Computed values

| crystal | space group | case | method | result |
|---|---|---|---|---|
| N<sub>2</sub>OSiZr | Cc | - | HSE | computed energy band gap 4.64 eV |
| CInMgZr | P-6m2 | - | DFT-LDA | mean density of states in a window of roughly ±0.4 eV centred on E<sub>F</sub> 0.291 states/eV per atom |
| Al<sub>2</sub>AuInP<sub>4</sub> | Pmm2 | neutral P<sub>Au</sub> defect, 32-atom cell | GGA-PBEsol | mean density of states in a window of roughly ±0.4 eV centred on E<sub>F</sub> 0.252 states/eV per atom |
| MoS<sub>4</sub>V | P-6m2 | Sb<sub>S</sub> defect (next to 3 Mo), 1 in 16 | PBE+D3(BJ) | unit-cell parameter a 3.155 Å; unit-cell parameter c 11.77 Å; mean dopant–neighbour distance over the 3 closest atoms 2.789 Å; relative variation of the volume per atom 0.371 % |